Computed values

Zr4TiZn3 in P4/mmm
functional: r2SCAN + spin-orbit coupling
m_orb(Ti) for M ∥ c: -0.025 μB
orbital magnetic moment of titanium with spins along the a axis: -0.028 μB

TiCoAl₂ in P4/mmm, #123
functional: r2SCAN + spin-orbit coupling
anisotropy constant K: 0.0065 MJ/m³
magnetocrystalline anisotropy energy: 0.0011 meV per magnetic atom

V₂RhIr in Cmmm, #65
functional: r2SCAN
remark: The state that began with all its spins parallel has lost its moments, and lies 8.2 meV per spin above this order in r2SCAN, which is far less than parallel spins do in the model. So its spins don't follow the model, and none of these values can be relied on
AFM–PM transition temperature T_N: 70 K
Weiss temperature θ_W: -26 K
maximum spin-wave velocity: 47 km s⁻¹
slowest magnon speed: 26 km s⁻¹

Mn₃VSe₄ in Cmm2, #35
functional: r2SCAN+rVV10
calculated E_gap: 0.68 eV